Calculated properties

When the reaction Zr* + 4 F* + 4 Hhfac(g) → Zr vacancy + Zr(hfac)4(g) + 4 HF(g) at a top Zr atom (originally bonded to 6 F) on (100) surface of β-ZrF₄ (1.54 nm² cell) is calculated with ωB97M-V//r²SCAN+rVV10 (remark: r2SCAN+rVV10 missed its lab check on which materials etch), the overall energy of reaction per atom etched is 2.70 eV.
We ran RPBE//r²SCAN+rVV10 on the reaction Hf* + 4 F* + 2 Hacnac(g) → Hf vacancy + HfF2(acnac)2(g) + 2 HF(g) (acnac = 4-iminopent-2-en-2-olate) at a top Hf atom (originally bonded to already come out onto the surface, 6.3 Å from its site, and has 6 F) on fluorinated monoclinic HfO2(-111), with 18.3 F per nm² (in a rebuilt form of the surface, 1.31 nm² cell) (remark: r2SCAN+rVV10 missed its lab check on which materials etch; the surface has many rebuilt forms, and lower ones may exist; the surface is metastable, as it has a lower form) and found that its overall energy of reaction per atom etched is 1.52 eV.
When the reaction Zr* + 4 F* + 4 Al(CH3)3(g) → Zr vacancy + Zr(CH3)4(g) + 4 AlF(CH3)2(g) at a top Zr atom (originally bonded to 6 F) on (-111) surface of β-ZrF₄ (1.80 nm² cell) is calculated with RPBE//r²SCAN+rVV10 (remark: r2SCAN+rVV10 missed its lab check on which materials etch), the overall energy of reaction per atom etched is 2.06 eV.
When the reaction Al* + 3 F* + en(g) → Al vacancy + AlF3(en)(g) (en = ethylenediamine) at a top Al atom (originally bonded to 3 O and 3 F) on fluorinated α-Al₂O₃ (0001) surface with an F coverage of 15.3 nm⁻² (1.37 nm² cell) is calculated with r²SCAN+rVV10 (remark: not checked against measurements), the overall energy of reaction per atom etched is 2.66 eV.
We ran rev-vdW-DF2//r²SCAN+rVV10 on the reaction La* + 3 F* + 2 SiH4(g) → La vacancy + LaH2F(g) + 2 SiH3F(g) at a top La atom (originally bonded to 9 F) on LaF₃(0001) surface (1.33 nm² cell) (remark: r2SCAN+rVV10 missed its lab check on which materials etch) and found that its overall energy of reaction per atom etched is 8.17 eV.
When the reaction Al* + 3 F* + HNMe2(g) → Al vacancy + AlF2(NMe2)(g) + HF(g) at a top Al atom (originally bonded to 4 F and 2 O) on amorphous AlOF (in a rebuilt form of the surface, 1.39 nm² cell) is calculated with HSE06-D3(BJ)//r²SCAN+rVV10 (remark: r2SCAN+rVV10 missed its lab check on which materials etch; one site of one small amorphous model), the overall energy of reaction per atom etched is 6.11 eV.
We ran r²SCAN+rVV10 on the reaction Ga* + 3 F* + 3 Sn(acac)2(g) → Ga vacancy + Ga(acac)3(g) + 3 SnF(acac)(g) at a top Ga atom (originally bonded to 5 F) on amorphous GaF3 (1.39 nm² cell) (remark: this method missed its lab check on which materials etch; one site of one small amorphous model) and found that its overall energy of reaction per atom etched is 1.14 eV.
We ran r²SCAN+rVV10 on the reaction Ti* + 4 F* + Hhfac(g) → Ti vacancy + TiF3(hfac)(g) + HF(g) at a top Ti atom (originally bonded to 4 O and 2 F) on fluorinated anatase TiO₂ (101) slab with 10.3 F atoms per square nanometre (1.16 nm² cell) (remark: this method missed its lab check on which materials etch) and found that its overall energy of reaction per atom etched is 3.74 eV.
When the etch reaction Cu(s) + HCOOH(g) → Cu(HCOO)(g) + 0.5 H2(g) of bulk Cu crystal [Fm-3m] is calculated with rev-vdW-DF2//r²SCAN+rVV10 (remark: only r2SCAN+rVV10 has a lab check's verdict), the overall energy of reaction per atom etched is 2.77 eV.
We ran rev-vdW-DF2//r²SCAN+rVV10 on the reaction Al* + 3 F* + 3 SiCl4(g) → Al vacancy + AlCl3(g) + 3 SiFCl3(g) at a top Al atom (originally bonded to 5 F) on amorphous AlF₃ (1.39 nm² cell) (remark: r2SCAN+rVV10 missed its lab check on which materials etch; one site of one small amorphous model) and found that its overall energy of reaction per atom etched is 2.97 eV.
We ran r²SCAN+rVV10 on the reaction Mn* + 2 Cl* + 2 PMe3(g) → Mn vacancy + MnCl2(PMe3)2(g) at a top Mn atom (originally bonded to 5 Cl) on MnCl₂(10-14) surface (1.58 nm² cell) (remark: not checked against measurements) and found that its overall energy of reaction per atom etched is 0.55 eV.
When the reaction Hf* + 4 F* + 2 C2H6(g) → Hf vacancy + HfF2(C2H5)2(g) + 2 HF(g) at a top Hf atom (originally bonded to 6 F) on amorphous HfF₄ (1.39 nm² cell) is calculated with ωB97M-V//r²SCAN+rVV10 (remark: r2SCAN+rVV10 missed its lab check on which materials etch; one site of one small amorphous model), the overall energy of reaction per atom etched is 7.80 eV.